{"formula": "Ba6AgI5", "sg": "C2/m", "xc": "r²SCAN+rVV10", "Ag spin moment magnitude (with SOC) [Bohr magnetons]": 0.17}
{"formula": "UPu3P4", "sg": "Pm-3m", "xc": "DFT-r2SCAN", "U spin moment magnitude (with SOC) [Bohr magnetons]": 1.97, "Pu spin moment magnitude (with SOC) [Bohr magnetons]": 4.42}
{"formula": "Na2CePuBr8", "sg": "P2/m", "xc": "r²SCAN+U", "Ce spin moment magnitude (with SOC) [Bohr magnetons]": 1.00, "Pu spin moment magnitude (with SOC) [Bohr magnetons]": 4.63, "net spin moment with SOC [μB per formula unit]": 5.84}
{"formula": "Ac2CuGaO6", "sg": "P4/mmm", "xc": "DFT-r2SCAN", "Cu spin moment magnitude (with SOC) [Bohr magnetons]": 0.75}